DFT-LDA run on hexagonal NaBC (11-20) (P6_3/mmc, hexagonal), film thickness 7.0 Å finished: electron affinity = 2.22 eV
r2SCAN meta-GGA run on tetragonal GaIn4NAs4 (100) (I-4, tetragonal), film thickness 4.5 Å finished: electron affinity = 4.47 eV
HSE06 hybrid DFT run on SrCaTe4 (P4/nbm), (100) surface, 6.8 Å film finished: electron affinity = 3.69 eV
HSE06 hybrid DFT run on orthorhombic GeS2 (germanium disulfide) (Fdd2, orthorhombic), (100) slab, film thickness 11.9 Å (remark: doubtful: the cells may differ in a second way, such as a distortion that only some of them made, so their differences needn't come from the stated change) finished: electron affinity = 4.06 eV
DFT (PBEsol) run on Ca4N2ClI (R-3m), (11-20) surface, 5.5 Å film finished: electron affinity = 2.34 eV
HSEsol run on rhombohedral SnSrS3 (11-20) (R-3, rhombohedral), film thickness 6.8 Å finished: electron affinity = 4.28 eV
HSE06 hybrid DFT run on orthorhombic Li5NBr2 (010) (Immm, orthorhombic), film thickness 9.0 Å finished: electron affinity = 1.55 eV
r2SCAN+D4 run on orthorhombic ordered In0.4Al0.6P0.4As0.6 (100) (Imm2, orthorhombic), film thickness 8.1 Å finished: electron affinity = 4.02 eV
HSE06 hybrid DFT run on Sn2HfS3Se3, Pb replacing Sn (next to 4 S and 2 Se) in a sheet, 10% Pb substitution finished: electron affinity = 5.63 eV
sX-LDA run on GeTe (germanium telluride), free-standing 2D crystal finished: electron affinity = 4.10 eV
r2SCAN meta-GGA run on ordered W0.5Mo0.5STe, neutral vacant W site in a sheet, calculated in a cell of 36 atoms (remark: doubtful) finished: electron affinity = 4.33 eV
HSE06 hybrid DFT run on monoclinic PtSnSe4 (C2/m, monoclinic), free-standing 2D crystal, 3-layer-thick film finished: electron affinity = 4.75 eV
HSE06 hybrid DFT run on trigonal Zn2CdSe3 (10-10) (P31m, trigonal), film thickness 6.1 Å finished: electron affinity = 3.48 eV
r2SCAN meta-GGA run on GeAs2 (germanium diarsenide), neutral vacant Ge site (site 2 of 2) in a sheet, calculated in a cell of 48 atoms finished: electron affinity = 5.16 eV
DFT-LDA run on Y3Sc2InN6 (Cmmm), (010) surface, 7.1 Å film finished: electron affinity = 2.30 eV
DFT-LDA run on monoclinic TiRb2Br4I2 (110) (C2/m, monoclinic), film thickness 12.4 Å finished: electron affinity = 4.86 eV
DFT (PBEsol) run on CoC4N2H4Cl2, P replacing C in a sheet, 1 of 8 replaced (remark: doubtful) finished: electron affinity = 4.48 eV
DFT-LDA run on MgAl2Se4 (R-3m), sheet, 2 layers finished: electron affinity = 3.88 eV
DFT (PBEsol) run on monoclinic Ag2Te2S (010) (C2/m, monoclinic), film thickness 4.2 Å finished: electron affinity = 5.27 eV
r2SCAN meta-GGA run on monoclinic VSrO3 (010) (P2_1/m, monoclinic), film thickness 4.0 Å finished: electron affinity = 1.92 eV
HISS run on monoclinic ordered In0.6Ga0.4P0.8Sb0.2 (010) (Cm, monoclinic), film thickness 4.1 Å finished: electron affinity = 3.43 eV
TASK run on monoclinic IrSiTe (100) (P2_1/c, monoclinic), film thickness 17.3 Å finished: electron affinity = 4.31 eV
HISS run on La2OS2, (010) slab, with a thickness of about 8 Å, orientation given in the ordered crystal's own axes finished: electron affinity = 2.28 eV
DFT (PBEsol) run on orthorhombic AgInS2 (silver indium sulfide) (Pna2_1, orthorhombic), (100) slab, film thickness 14.0 Å finished: electron affinity = 5.00 eV
DFT (PBEsol) run on tetragonal PtTiSr2O6 (100) (I4/m, tetragonal), film thickness 11.0 Å finished: electron affinity = 4.91 eV
HSE12s run on orthorhombic Ga2BN3 (100) (Imm2, orthorhombic), film thickness 4.4 Å finished: electron affinity = 3.74 eV
r2SCAN meta-GGA run on triclinic InSb2Se (010) (P-1, triclinic), film thickness 14.0 Å finished: electron affinity = 3.93 eV
DFT (PBEsol) run on In5AsSb4 (Cm), (010) surface, 4.6 Å film finished: electron affinity = 3.76 eV
DFT-LDA run on SnGe (P63/mmc), (0001) surface, 7.1 Å film, hydrogen-capped finished: electron affinity = 4.14 eV
N12 run on monoclinic AgYS2 (100) (P2/m, monoclinic), film thickness 6.5 Å finished: electron affinity = 2.70 eV
HSE06 hybrid DFT run on trigonal RhNbBaO6 (11-20) (P312, trigonal), film thickness 7.9 Å finished: electron affinity = 5.34 eV
r2SCAN+D3(BJ) run on trigonal MgCa2O3 (11-20) (P-3m1, trigonal), film thickness 6.5 Å finished: electron affinity = 1.20 eV